| compound | theory | remark | insulator mass density ρ [g/cm^3] | insulator ε_∞ |
|---|---|---|---|---|
| amorphous Al0.6Y0.4O0.91N0.39 on 4H-SiC | r2SCAN | a learned potential made the glass | 3.91 | 3.73 |
| 4H-SiC channel with an a-Si₀.₅Y₀.₅O₁.₅N₀.₁₇ dielectric | r2SCAN | a learned potential made the glass | 3.87 | 3.18 |
| amorphous Hf0.8La0.2O1.9 on GaN | r2SCAN | a learned potential made the glass | 8.18 | 4.01 |
| 4H-SiC channel with an a-TiO₂ dielectric | r2SCAN | a learned potential made the glass | 3.38 | 4.89 |
| 4H-SiC channel with an a-La₀.₇Al₀.₃O₁.₅ dielectric | r2SCAN | a learned potential made the glass | 5.41 | 3.78 |
| amorphous Sc0.8Al0.2O1.5 on 4H-SiC | r2SCAN | a learned potential made the glass | 3.49 | 3.84 |
| GaN channel with an a-BeSiO₃ dielectric | r2SCAN | a learned potential made the glass | 2.25 | 2.29 |
| GaN channel with an a-Al₀.₅Zn₀.₅O₀.₇₆N₀.₃₃ dielectric | r2SCAN | a learned potential made the glass | 3.73 | 3.44 |